Relaxed structures from a DFT study of these cases:
- a 2-atom Mg cluster on bare C54-TiSi2(001)
- a single Mg adatom on bare C54-TiSi2(001)
- a 3-atom Mg cluster on bare C54-TiSi2(001)
- a 4-atom Mg cluster on bare C54-TiSi2(001)
- a 5-atom Mg cluster on bare C54-TiSi2(001)
- a 6-atom Mg cluster on bare C54-TiSi2(001)

They can include metastable forms and reference structures, such as a clean host or a free molecule. Learned potentials proposed many of the starting structures, and made any amorphous part.

A slab (Mg6Si64Ti32), relaxed in PBEsol with the first 48 atoms held:
102
Lattice="12.5473 0 0 -1.763 12.492 0 0 0 25" pbc="T T F"
Si 4.962 0.254 2
Ti 2.242 0.781 2
Si 12.07 1.307 2
Si 9.447 1.816 2
Ti 6.727 2.342 2
Si 4.008 2.869 2
Si 1.384 3.377 2
Ti 11.212 3.904 2
Si 8.493 4.43 2
Si 5.869 4.938 2
Ti 3.15 5.465 2
Si 0.43 5.992 2
Si 10.354 6.5 2
Ti 7.634 7.027 2
Si 4.915 7.553 2
Si 2.292 8.062 2
Ti -0.428 8.588 2
Si 9.4 9.115 2
Si 6.776 9.623 2
Ti 4.057 10.15 2
Si 1.338 10.676 2
Si -1.286 11.184 2
Ti 8.542 11.711 2
Si 5.822 12.238 2
Ti 0 0 4.127
Si 9.828 0.527 4.127
Si 7.204 1.035 4.127
Ti 4.485 1.562 4.127
Si 1.765 2.088 4.127
Si 11.689 2.596 4.127
Ti 8.97 3.123 4.127
Si 6.25 3.65 4.127
Si 3.627 4.158 4.127
Ti 0.907 4.684 4.127
Si 10.735 5.211 4.127
Si 8.111 5.719 4.127
Ti 5.392 6.246 4.127
Si 2.673 6.773 4.127
Si 0.049 7.281 4.127
Ti 9.877 7.807 4.127
Si 7.158 8.334 4.127
Si 4.534 8.842 4.127
Ti 1.814 9.369 4.127
Si -0.905 9.896 4.127
Si 9.019 10.404 4.127
Ti 6.299 10.93 4.127
Si 3.58 11.457 4.127
Si 0.956 11.965 4.127
Si 0.899 1.093 6.249
Ti 2.711 3.116 6.225
Si 4.504 5.165 6.248
Si 2.7 10.444 6.246
Si 9.844 11.478 6.246
Ti 4.488 12.483 6.214
Si 3.537 0.562 6.267
Ti 10.743 1.567 6.265
Si 8.05 2.05 6.256
Si 5.426 2.551 6.282
Si -0.056 3.682 6.301
Si 9.896 4.162 6.33
Ti 7.192 4.663 6.338
Si 1.846 5.674 6.268
Ti -0.872 6.257 6.315
Si 8.955 6.805 6.323
Si 6.315 7.268 6.295
Ti 3.599 7.815 6.308
Si 0.897 8.351 6.253
Si 10.811 8.829 6.29
Ti 8.081 9.374 6.27
Si 5.373 9.921 6.266
Ti 0.014 10.959 6.299
Si 7.229 11.934 6.271
Si 4.121 6.314 8.349
Ti 1.5 7.049 8.333
Si 3.067 9.308 8.35
Ti 10.428 10.259 8.341
Si -0.473 12.422 8.339
Si 11.24 0.233 8.354
Ti 8.482 0.685 8.398
Si 5.817 1.203 8.394
Si 3.135 1.859 8.387
Ti 0.419 2.376 8.421
Si 10.171 2.779 8.442
Si 7.562 3.126 8.412
Ti 4.982 3.863 8.406
Si 2.268 4.37 8.401
Ti 9.465 5.543 8.443
Ti 5.742 8.625 8.378
Si 0.52 9.493 8.409
Si 7.598 10.647 8.401
Si 4.885 11.217 8.374
Ti 2.199 11.759 8.383
Si -0.22 5.011 8.526
Si 6.63 6.1 8.47
Si 11.279 7.639 8.491
Si 8.591 8.233 8.525
Mg 7.452 4.555 10.6
Mg 11.048 3.789 10.652
Mg -0.208 6.573 10.78
Mg 7.215 7.577 10.755
Mg 10.148 8.746 10.782
Mg 9.644 6.113 11.815
